Calculated properties

[r²SCAN] coincidence interface of tetragonal MoSi2(110) with two sheets of graphene, matched at 4:13 surface cells, rotated by 13.9°, graphene strained by 2.1% and 1.8% (remark: not checked against measurements; an idealized interface; its electronic or magnetic state is unsure): work of separation for cleavage within the MoSi2, with its interfacial layer left attached = 4.21 J/m^2